compound	symmetry	method	remark	result
rhombohedral BaHf(BO3)2	No. 167	r2SCAN with spin–orbit coupling	-	valence spin splitting 0.00 meV; valence spin splitting coefficient α 0.00 eV Å; conduction spin splitting 0.00 meV; conduction spin splitting coefficient α 0.00 eV Å
Ca2Rh2Al	Immm	r2SCAN	-	permittivity at 633 nm (ε1) 1.1; permittivity at 633 nm (ε2) 12
tetragonal PrNi2P2	No. 139	r2SCAN	metallic, and in good metals electrons carry most of the heat	bulk over shear modulus 1.55; longitudinal sound speed 5.85 km/s; transverse sound speed 3.44 km/s; mean sound speed 3.82 km/s; Debye temperature 461 K; minimum lattice thermal conductivity 1.2 W/(m K)
monoclinic BaSr4Ca8	No. 12	r2SCAN	metallic, and in good metals electrons carry most of the heat	bulk over shear modulus 2.22; longitudinal sound speed 3.30 km/s; transverse sound speed 1.75 km/s; mean sound speed 1.95 km/s; Debye temperature 159 K; minimum lattice thermal conductivity 0.28 W/(m K)
tetragonal SrAu2GaAl	No. 129	r2SCAN	-	states at the Fermi level per eV per atom of its element (Sr 4d) 0.51; states at the Fermi level per eV per atom of its element (Au 5d) 0.094; states at the Fermi level per eV per atom of its element (Ga 4s) 0.045; states at the Fermi level per eV per atom of its element (Ga 4p) 0.59; states at the Fermi level per eV per atom of its element (Al 3p) 0.49
orthorhombic ScHf2Cu4Si4	No. 71	r2SCAN	-	colour CIELAB (L*) 76; colour CIELAB (a*) 1; colour CIELAB (b*) 0.00; colour CIELAB (C*) 1
monoclinic CeCd2MnO6	No. 14	r2SCAN+U shifted to the HSE06 gap	-	refractive index at long wavelengths 2.35; electronic permittivity 5.51; refractive index at 589 nm 2.47; birefringence at long wavelengths 0.051; birefringence at 589 nm 0.056; Abbe number 15
TiIr3Al2	P4/mmm	r2SCAN	-	energy of formation -1.03 eV/atom
C12H6Li2O4	P21/c	HSE06	-	calculated least direct gap 3.29 eV; calculated band gap with spin-orbit coupling 3.26 eV
monoclinic Li2AgNpO6	No. 12	r2SCAN	Its Ag is formally divalent, but has no moment here. Opposed spins weren't tried, and may lie lower and have a far wider gap, so this state and its values may be false	distance to the next valence band 0.23 eV
hexagonal Ti6ZnBi	No. 187	r2SCAN	-	reflectance (450 nm) 47 %; reflectance (550 nm) 54 %; reflectance (633 nm) 56 %; reflectance (650 nm) 56 %
orthorhombic Am3Si4	No. 71	r2SCAN	-	interband ε2 (0.5 eV) 22; interband ε2 (0.75 eV) 20; interband ε2 (1 eV) 20; interband ε2 (1.25 eV) 22; interband ε2 (1.5 eV) 18; interband ε2 (2 eV) 15